Computed values

At the HSE06 level, trigonal Na3LaO3 [P-31m] shows a calculated Eg of 4.33 eV. At the HSE06 level, tetragonal ordered Cd0.75Zn0.25Te [I-42m] shows a calculated Eg of 1.71 eV. At the HSE06 level, tetragonal Sr2TeF2 [I4/mmm] shows a calculated Eg of 3.12 eV. According to r2SCAN, Ca3Al3N5 [P-1] has a calculated Eg of 3.18 eV.